Relaxed structures from a DFT study of Al on Si's site next to interstitial Ni in Si (Fd-3m)

They can include metastable forms, forms that only their symmetry keeps from distorting, and reference structures, such as a clean host or a free molecule. Many lattices were held, and may come from another functional. Learned potentials proposed many of the starting structures, and made any amorphous part.

A supercell with the defect (1 Al, 1 Ni and 215 Si atoms, charge -1), relaxed in r2SCAN:
217
Lattice="16.3327 0 0 0 0 16.3327 0 -16.3327 0" pbc="T T T"
Si 6.125 -15.659 0.679
Si 11.565 -15.652 0.686
Si 0.676 -15.647 0.692
Si 3.398 -12.926 0.693
Si 8.85 -12.93 0.687
Si 14.291 -12.928 0.681
Si 0.679 -10.208 0.681
Si 6.123 -10.205 0.685
Si 11.568 -10.207 0.679
Si 3.403 -7.481 0.687
Si 8.846 -7.486 0.68
Si 14.29 -7.485 0.679
Si 0.68 -4.768 0.686
Si 6.125 -4.765 0.678
Si 11.57 -4.763 0.68
Si 3.409 -2.041 0.678
Si 8.848 -2.042 0.678
Si 14.288 -2.04 0.684
Si 4.765 -14.293 2.041
Si 10.208 -14.291 2.041
Si 15.647 -14.289 2.048
Si 2.039 -11.563 2.049
Si 7.484 -11.569 2.043
Si 12.929 -11.567 2.04
Si 4.764 -8.845 2.046
Si 10.207 -8.847 2.041
Si 15.651 -8.846 2.039
Si 2.041 -6.124 2.041
Si 7.486 -6.125 2.041
Si 12.931 -6.124 2.041
Si 4.766 -3.404 2.04
Si 10.209 -3.402 2.041
Si 15.653 -3.4 2.042
Si 2.044 -0.681 2.04
Si 7.489 -0.682 2.04
Si 12.928 -0.68 2.045
Si 3.403 -15.654 3.404
Si 8.854 -15.654 3.398
Si 14.288 -15.652 3.407
Si 0.678 -12.929 3.408
Si 6.124 -12.932 3.404
Si 11.562 -12.928 3.396
Si 3.402 -10.206 3.408
Si 8.844 -10.208 3.403
Si 14.289 -10.206 3.401
Si 0.679 -7.48 3.396
Si 6.125 -7.486 3.406
Si 11.569 -7.486 3.402
Si 3.405 -4.771 3.398
Si 8.847 -4.765 3.403
Si 14.291 -4.762 3.403
Si 0.682 -2.041 3.403
Si 6.128 -2.045 3.4
Si 11.568 -2.042 3.405
Si 2.042 -14.291 4.766
Si 7.498 -14.293 4.752
Si 12.916 -14.289 4.752
Si 4.759 -11.575 4.769
Si 10.206 -11.568 4.763
Si 15.648 -11.565 4.764
Si 2.04 -8.833 4.753
Si 7.483 -8.849 4.766
Si 12.93 -8.846 4.764
Si 4.765 -6.125 4.767
Si 10.208 -6.125 4.764
Si 15.651 -6.124 4.762
Si 2.044 -3.415 4.751
Si 7.487 -3.404 4.764
Si 12.932 -3.4 4.765
Si 4.768 -0.685 4.759
Si 10.209 -0.681 4.766
Si 15.658 -0.676 4.767
Si 6.142 -15.652 6.106
Si 11.572 -15.654 6.125
Si 0.684 -15.65 6.134
Si 3.399 -12.935 6.135
Si 8.847 -12.932 6.125
Si 14.27 -12.932 6.107
Si 0.682 -10.189 6.107
Si 6.122 -10.213 6.127
Si 11.566 -10.207 6.125
Si 3.403 -7.49 6.125
Si 8.845 -7.487 6.125
Si 14.29 -7.484 6.125
Si 0.681 -4.766 6.123
Si 6.125 -4.764 6.127
Si 11.57 -4.763 6.124
Si 3.402 -2.06 6.105
Si 8.846 -2.043 6.126
Si 14.295 -2.04 6.127
Si 4.78 -14.314 7.465
Si 10.212 -14.292 7.484
Si 15.631 -14.273 7.465
Si 7.483 -11.575 7.489
Si 12.927 -11.566 7.485
Si 2.024 -11.549 7.467
Si 4.759 -8.855 7.49
Si 10.205 -8.847 7.486
Si 15.65 -8.844 7.485
Si 2.042 -6.129 7.483
Si 7.485 -6.127 7.486
Si 12.93 -6.122 7.486
Si 4.767 -3.401 7.486
Si 10.21 -3.402 7.485
Si 15.659 -3.4 7.487
Si 2.065 -0.697 7.464
Si 7.485 -0.683 7.486
Si 12.938 -0.676 7.489
Si 3.437 -15.689 8.804
Si 8.853 -15.656 8.842
Si 14.307 -15.652 8.85
Si 0.6 -12.853 8.792
Si 6.121 -12.945 8.842
Si 11.571 -12.932 8.848
Si 8.845 -10.211 8.847
Si 14.266 -10.184 8.85
Si 0.681 -7.488 8.848
Si 6.125 -7.492 8.845
Si 11.559 -7.477 8.845
Si 3.406 -4.771 8.842
Si 8.849 -4.767 8.845
Si 14.293 -4.763 8.847
Si 0.695 -2.04 8.84
Si 11.573 -2.043 8.844
Si 3.401 -10.225 8.851
Si 6.131 -2.048 8.858
Al 2.005 -14.249 10.114
Si 7.495 -14.296 10.201
Si 12.938 -14.292 10.207
Si 4.77 -11.586 10.215
Si 10.208 -11.57 10.209
Si 15.62 -11.536 10.203
Si 2.043 -8.853 10.207
Si 7.491 -8.844 10.21
Si 12.913 -8.83 10.208
Si 4.766 -6.13 10.205
Si 10.205 -6.121 10.208
Si 15.654 -6.124 10.209
Si 2.047 -3.412 10.2
Si 7.494 -3.41 10.206
Si 12.928 -3.406 10.209
Si 4.767 -0.683 10.208
Si 10.214 -0.682 10.205
Si 15.671 -0.686 10.213
Si 0.641 -15.682 11.614
Si 6.14 -15.653 11.569
Si 11.572 -15.652 11.567
Si 3.429 -12.89 11.615
Si 8.844 -12.932 11.571
Si 14.292 -12.928 11.572
Si 0.678 -10.209 11.572
Si 6.127 -10.209 11.558
Si 11.567 -10.207 11.57
Si 3.402 -7.49 11.568
Si 8.851 -7.486 11.568
Si 14.289 -7.484 11.57
Si 0.682 -4.762 11.57
Si 6.131 -4.773 11.567
Si 11.569 -4.767 11.567
Si 3.403 -2.059 11.568
Si 8.855 -2.048 11.566
Si 14.293 -2.043 11.557
Ni 2.872 -15.124 12.159
Si 10.21 -14.291 12.929
Si 15.636 -14.301 12.941
Si 2.052 -11.55 12.943
Si 7.483 -11.566 12.931
Si 12.929 -11.569 12.929
Si 4.765 -8.852 12.928
Si 10.208 -8.846 12.931
Si 15.652 -8.845 12.929
Si 2.042 -6.126 12.929
Si 7.49 -6.13 12.93
Si 12.93 -6.125 12.93
Si 4.769 -3.414 12.924
Si 10.213 -3.405 12.929
Si 15.65 -3.4 12.929
Si 7.497 -0.685 12.924
Si 12.936 -0.68 12.926
Si 4.834 -14.267 12.956
Si 2.02 -0.751 12.957
Si 3.399 -15.652 14.332
Si 8.848 -15.652 14.291
Si 14.274 -15.642 14.303
Si 0.688 -12.938 14.283
Si 6.139 -12.914 14.327
Si 11.567 -12.928 14.293
Si 3.393 -10.19 14.305
Si 8.846 -10.207 14.29
Si 14.293 -10.21 14.291
Si 0.678 -7.483 14.293
Si 6.124 -7.489 14.289
Si 11.57 -7.487 14.291
Si 3.402 -4.765 14.292
Si 8.85 -4.766 14.29
Si 14.29 -4.763 14.289
Si 0.664 -2.057 14.325
Si 6.132 -2.05 14.28
Si 11.572 -2.04 14.288
Si 15.66 -11.576 15.647
Si 7.489 -3.405 15.649
Si 4.774 -0.689 15.639
Si 2.039 -14.287 15.67
Si 7.495 -14.291 15.664
Si 12.919 -14.289 15.663
Si 4.753 -11.558 15.662
Si 10.206 -11.567 15.652
Si 2.04 -8.834 15.664
Si 7.484 -8.847 15.652
Si 12.932 -8.848 15.651
Si 4.764 -6.126 15.651
Si 10.21 -6.126 15.652
Si 15.651 -6.122 15.652
Si 2.042 -3.411 15.664
Si 12.931 -3.4 15.651
Si 10.21 -0.68 15.65
Si 15.643 -0.668 15.661
